DFT results

[r²SCAN] LiCa2NSe [P4/mmm], O substituting for N, 1 in 8: a-axis length = 4.784 angstrom, unit cell dimension c = 4.001 angstrom, mean dopant–neighbour distance over the 2 closest atoms = 2.018 angstrom, change in cell volume per atom = -0.652 %